First-principles data

According to r2SCAN, polar orthorhombic (Pca21) ZrO2 with Ca on 3.12% of the cation sites and compensating vacancies on 1.56% of the O sites ((111) film at -2% biaxial strain, one quasi-random Zr31CaO63 cell, single domain, axis 1 the long one and 3 along the polarization as counted from fluorite) (remark: not checked against measurements) has a piezoelectric modulus e33 of -1.81 C m⁻², a piezoelectric modulus e31 of -1.15 C m⁻², a piezoelectric modulus e32 of -2.03 C m⁻², a piezoelectric modulus e15 of -0.15 C m⁻² and a piezoelectric modulus e24 of 0.72 C m⁻².

According to HSE06 on r2SCAN geometries, a Ga atom (bonded to 4 O; 3.84 Å from the defect) at an O vacancy (charge 0; the missing O was bonded to 2 Ga and 2 Zn; nearest metals Ga at 1.6 Å, Ga at 1.7 Å, Zn at 2.6 Å, Zn at 2.8 Å and Zn at 3.3 Å) in amorphous oxide of Ga and Zn in the atomic ratio 1:2 (remark: such values missed their lab check; a learned potential made the glass; includes a lasting rearrangement of the glass) has a quadrupole interaction constant C_Q of the ⁷¹Ga nucleus of -7.7 MHz.

According to PBEsol, Si_Ru-V_Ru pair in orthorhombic Ru2Si in Pnma (remark: the same calculation in r2SCAN missed its lab check on diffusion in compounds; a lower path may exist) has a migration barrier along the a axis of 1.67 eV, a total activation enthalpy of diffusion along [100], ΔHf + ΔHm, at stoichiometry and 300 °C of 4.07 eV, a migration barrier along b of 1.48 eV, an E_f + Em for diffusion along [010], stoichiometric crystal at 300 °C of 3.89 eV, an Em (∥ b) from the lowest metastable minimum on the path of 1.20 eV and an activation energy for migration along [001] of 1.67 eV.

According to PBE0-D3(BJ)//ωB97X-D3(BJ), the gas-phase dissociative ionization e⁻ + CH3CF2 → CF2 + CH3⁺ + 2 e⁻ (parent molecule: 1,1-difluoroethyl radical) (remark: not checked against measurements) has a reaction threshold energy from thermochemistry at 0 K of 12.80 eV.

At the PBEsol + Boltzmann transport with a constant mean free path level, tetragonal GaPPd5 in P4/mmm (geometry optimized at the r²SCAN level) (remark: not checked against measurements; the lattice has imaginary phonons at 295 K in one or more functionals) shows a transverse orbital magnetoresistance Δρ/ρ at Bλ = 100 T nm (averaged over three axes) of 0.84 %, a transverse orbital magnetoresistance Δρ/ρ at Bλ = 1000 T nm (averaged over three axes) of 37 %, an orbital contribution to the longitudinal magnetoresistance at Bλ = 100 T nm, averaged over x, y and z of 0.21 % and an orbital contribution to the longitudinal magnetoresistance at Bλ = 1000 T nm, averaged over x, y and z of 8.4 %.

According to r2SCAN+rVV10, hydroxylated anatase TiO2 (001) slab, 4.7 terminal OH per nm², 3.1 OH per nm² replaced by Br (1.28 nm² supercell) has an average Bader charge, before surface modification, on surface Ti atoms that receive 1 added Br of 2.32 e, a Q_Bader (mean, after modification) of surface Ti bonded to 1 added Br of 2.26 e, an initial mean bond distance to back-bonded O neighbours, intact bonds, for surface Ti that takes up 1 added Br of 1.920 Å and an avg. Ti-O back bond length, modified surface, intact bonds, surface Ti with 1 added Br of 1.918 Å.

At the r2SCAN+rVV10 level, AlN(10-10), with one NH2 on each top Al and one H on each top N, after adsorbing 6.5 HCl per nm² (0.93 nm² supercell) shows a number of back bonds broken in the simulation cell of 0.0.

According to harmonic transition-state theory on optB88-vdW//rev-vdW-DF2, the reaction NbBr5* + Si* → NbBr4* + SiBr* on Si-terminated NbSi2(10-12) (remark: the same calculation in rev-vdW-DF2 missed its lab check on barriers; further bonds break past the saddle) has a log10 of the site-normalized forward rate constant in s⁻¹ at unit coverages, 200 °C of 7.4, a log10 of the site-normalized forward rate constant in s⁻¹ at unit coverages, 300 °C of 8.3, a log10 of the site-normalized forward rate constant in s⁻¹ at unit coverages, 400 °C of 9.0 and a log10 of the reverse reaction rate per site in s⁻¹ at unit coverages and 300 °C of 1.5.

At the rev-vdW-DF2 level, SiBr4 on the bare copper (111) surface (coverage 1.14 per nm², reacted: split into SiBr3 (on Cu) and Br (on Cu), 1 Br-Si bond opened) (remark: the same calculation in r2SCAN+rVV10 missed its lab check; other products may be lower) shows an adsorption energy with surface reaction, referenced to the gas-phase molecule (exothermic negative) of -1.84 eV.

At the transition-state theory on rev-vdW-DF2//r2SCAN+rVV10 level, the reaction H(g) + F* → HF(g) (abstraction by a radical) at a surface Si atom on 4H-SiC(0001) with H on all other sites (Si-H at a neighbouring site, 0.98 nm² periodic surface cell) (remark: r2SCAN+rVV10 missed its lab check on barriers; its electronic state is in doubt) shows a base-10 logarithm of the per-site rate (s⁻¹, per free site) of barrier crossing from the gas at 1 Torr and 1100 °C of 1.9, a base-10 logarithm of the per-site rate (s⁻¹, per free site) of barrier crossing from the gas at 1 Torr and 1350 °C of 2.5 and a base-10 logarithm of the per-site rate (s⁻¹, per free site) of barrier crossing from the gas at 1 Torr and 1600 °C of 3.0.

According to LAK on r2SCAN geometries, a Ga atom (bonded to 4 O; 3.91 Å from the defect) at interstitial H (charge -1; as H on metal; nearest metals Zn at 1.7 Å, In at 1.9 Å, Ga at 2.9 Å, Zn at 3.4 Å and Zn at 3.5 Å) in non-crystalline In–Ga–Zn oxide with [In]:[Ga]:[Zn] = 1:1:2 (remark: such values missed their lab check; a learned potential made the glass; usually not the lowest form at this charge) has a quadrupole interaction constant C_Q of the ⁷¹Ga nucleus of 25.0 MHz.

According to HSE06 on r2SCAN geometries, an O atom (bonded to 2 Ga; 3.32 Å from the defect) at interstitial H (charge -1; as a hydroxyl; nearest metals Zn at 2.4 Å, Zn at 2.6 Å, In at 2.8 Å, Zn at 3.2 Å and In at 3.3 Å) in amorphous InGaZnO4 of low density (5.53 g/cm³) (remark: such values missed their lab check; a learned potential made the glass; metals trap two of the electrons, and in HSE06 such forms are almost never as stable as charge +1; the sign means little, as η is near 1) has a NQCC C_Q for ¹⁷O of 5.23 MHz.

At the rev-vdW-DF2//r2SCAN+rVV10 level, the ligand transfer F* + Al(CH3)3 → CH3* + AlF(CH3)2, which hands CH3 to a top Sr atom (originally bonded to 7 F) on SrF2(111) (1.29 nm² cell) (remark: not checked against measurements) shows a reactant adsorption energy before reaction (negative means binding) of -1.47 eV.

At the r2SCAN + one-dimensional multiphonon theory with HSE06 coupling level, In on Si's site next to a vacancy of Si in diamond cubic Si in Fd-3m (net spin 2 μB at charge -1 and 1 μB at charge -2) (remark: it has rearranged away from the named sites; the spin is unsure; one charge would lose its carrier to a band; such values missed their lab check badly, and real capture can be far faster) shows a σn(T = 300 K) for direct multiphonon capture of an electron at a defect of charge -1 of 4.8e-20 cm².

According to r2SCAN + Boltzmann transport with electron-phonon scattering, hexagonal MoNiP2 in P63/mmc (remark: this method missed its lab check) has a phonon-limited electrical resistivity along a at 295 K of 21.8 μΩ cm, a ρph along the c axis at 295 K of 20.9 μΩ cm, an electron-phonon resistivity ρe-ph at 295 K (inverse of the orientationally averaged conductivity) of 21.5 μΩ cm and an electron mean free path at 295 K, ρλ/ρph of 9.71 nm.

At the one-shot HSE06 on r2SCAN+rVV10 orbitals and geometries level, a free-standing (111) film of 5 cation layers cut from monoclinic (P21/c) HfO2 (with 3 NH3 taken up on each face per 49 Å² cell) (remark: not checked against measurements; sensitive to the arrangement of H; the k-mesh can miss a band edge) shows a two-surface average ionization energy (IE) of 5.20 eV, a mean electron affinity of the two faces of 0.69 eV and a calculated E_gap (counting any surface states) of 4.50 eV.

According to r2SCAN + defect scattering theory, Sn_{i} in cubic CoSi2 in Fm-3m (remark: not checked against measurements; may not be converged with the cell's size) has a specific residual resistivity (dilute limit) of 7.94 μΩ cm per at.%.

At the harmonic transition-state theory on optB88-vdW//rev-vdW-DF2 level, the elementary step Ta(CH3)3* + * → Ta(CH3)2* + CH3* on Si-terminated TaSi2(10-12) (remark: the same calculation in rev-vdW-DF2 missed its lab check on barriers) shows a log10 of the reverse reaction rate per site in s⁻¹ at unit coverages and 300 °C of 5.2.

According to ωB97X-D3(BJ), the transition state of the gas-phase reaction Hf(CH3)2Cp2 + B(OH)(OSiH3)2 → Hf(OB(OSiH3)2)(CH3)2Cp + CpH (singlet path; second reactant: a molecular model of boron's hydroxyl; surface modeled: silica) has a length of the forming H–C bond of 1.39 Å and a MBO(H···C) for the bond being formed of 0.52.

According to r2SCAN+rVV10, the reaction O-H* + Ru(EtCp)(dmpd) → O-Ru(dmpd)* + EtCpH (Ru(EtCp)(dmpd) = (2,4-dimethylpentadienyl)(ethylcyclopentadienyl)ruthenium) on amorphous SiO2 film surface with an areal OH density of 4.1/nm² (surface cell area 1.45 nm²) (remark: not checked against measurements; one patch of a glass that a learned potential made; the slab has a lower form) has an energy of the adsorbed products relative to the separated reactants of -0.38 eV, an E(separated products) − E(separated reactants) of 1.13 eV and an energy of desorption of the volatile product of 1.51 eV.

According to PBEsol, the band of the O-H stretch of OH bonded to Ge (the lower in wavenumber of 2 such; one mode per cell) at the reacting site after the step O-H* + HfCl4 → O-HfCl3* + HCl on OH/H-terminated Ge(100)-(2×1) (one of each per dimer, all OH on the same side of the dimer row) (1.3 nm² surface cell) (remark: the product may have lower forms) has a bond length averaged over the stretching bonds of 0.988 Å.

According to r2SCAN-D4//ωB97X-D3(BJ), e + CdCl → Cd+ + Cl- + e (ion-pair production, gas phase) (remark: not checked against measurements) has a reaction threshold energy from thermochemistry at 0 K of 7.41 eV.

At the rev-vdW-DF2 level, the Al/Ir-terminated (110) face of IrAl with one zinc atom substituted at a top-layer aluminum site shows a perpendicular height of zinc measured from the outermost atoms of the clean surface of 0.17 Å, a Zn offset from the lattice site of 0.17 Å, a nearest Zn–Ir separation of 2.66 Å, a nearest Zn–Al separation of 3.00 Å, a net charge on zinc (Bader partitioning) of 0.39 e and a maximum host-atom displacement of 0.04 Å.

At the HSE06 level, Mg_{Y} in YAG (Al5O12Y3) (remark: a charge may not be stable; not checked against measurements) shows a spectral width of the emission at room temperature (e⁻ capture, initial q = 0) of 0.77 eV.

According to r2SCAN, an H atom (neighbours Zn at 1.65 Å (which has 3 O), In at 1.92 Å (5 O); nearest O at 2.50 and 2.55 Å) at an O vacancy holding one H (charge -1; as H on metal; the missing O was bonded to 1 In, 2 Ga and 1 Zn; nearest metals Ga at 1.7 Å, Ga at 1.7 Å, Zn at 1.9 Å, In at 2.6 Å and Ga at 3.2 Å) in amorphous In-Ga-Zn oxide (In:Ga:Zn = 1:3:6) (remark: such values missed their lab check, which had only other elements; a learned potential made the glass; metals trap two of the electrons, and in HSE06 such forms are almost never as stable as charge +1) has a ²H quadrupole coupling constant C_Q of 0.078 MHz and an asymmetry parameter of the nuclear quadrupole interaction of 0.09.

According to optB88-vdW//rev-vdW-DF2, the reaction Ru(dmbd)(CO)3* → Ru(CO)3* + dmbd* on Ru(0001) precovered with 0.6 dmbd per nm² (1.59 nm² cell, dmbd: 2,3-dimethylbutadiene) (remark: the same calculation in rev-vdW-DF2 missed its lab check on clean surfaces' barriers; a ligand is bound by another atom than usual; DFT didn't follow the whole path) has a barrier height from the adsorbed reactant to the transition state of 1.35 eV.

At the LAK level, famatinite Cu3S4Sb (geometry optimized at the r²SCAN level) (remark: its Fermi surface is small, so slight doping could change this greatly; it has a gap, or nearly one, in some functional, so may be no metal) shows a Sharvin conductance per unit area through the (001) plane of 0.0269 ×10¹⁵ S/m², a Sharvin conductance per unit area through the (100) plane of 0.0308 ×10¹⁵ S/m², a Sharvin conductance per unit area through the (110) plane of 0.0314 ×10¹⁵ S/m², a Sharvin conductance per unit area through the (101) plane of 0.0303 ×10¹⁵ S/m² and a Sharvin conductance per unit area through the (111) plane of 0.0308 ×10¹⁵ S/m².

According to B2GP-PLYP-D3(BJ)//ωB97X-D3(BJ), gaseous Si(SiH3)Cl3 (name: trichloro(silyl)silane) has a first vertical ionization energy of 10.57 eV and an adiabatic ionization potential of 9.65 eV.

According to r2SCAN, heavily B-doped 4H-SiC (P6_3mc) with 2.78% substitution on the Si sublattice (1.3×10²¹ cm⁻³) (charge-neutral periodic doping, hexagonal site bonded to 4 carbon atoms, cell fixed to the undoped r2SCAN lattice, dopant site symmetry 3m, no spin-orbit interaction) (remark: the same calculation in HSE06 missed its lab check; another form is close in energy, and other methods may prefer it) has a hole effective mass from the plasma frequency of 1.06 m0 and a bare plasma frequency ωp of 1.32 eV.

According to r2SCAN+rVV10//rev-vdW-DF2, SiCl2I2* → SiCl2I* + I* on the Si-terminated tetragonal MoSi2(112) surface (remark: the same calculation in rev-vdW-DF2 missed its lab check; an adsorbate has partly split) has a barrier height from the adsorbed reactant to the transition state of 0.18 eV.

At the HSE06 (relaxed in HSE06) level, one Cl atom replacing one O atom in amorphous In-Ga-Zn oxide (In:Ga:Zn atomic ratio 2:3:1) (Fermi level at Ec, μ referenced to ½E[Cl2] and ½E[O2]) (remark: a learned potential made the glass; not checked against measurements) shows a root-mean-square deviation of the formation energy from its site average, charge +1 of 0.42 eV.

According to HSE06 (partly with r2SCAN force constants) + T-matrix and Boltzmann transport, Li_{i} in beta-N4Si3 (defects of charge +1 at 1 × 10²⁰ cm⁻³, no scattering by free electrons or holes) (remark: the same calculation in r2SCAN missed its lab check on dopants that give free carriers; the defect's scattering is probably a little low; this method makes the pure crystal's conductivity far too high; rough, as an atom is too loosely held to be harmonic) has a κL (⊥ c, 300 K) of 122 W/(m·K) and a lattice thermal conductivity along the c axis at room temperature of 280 W/(m·K).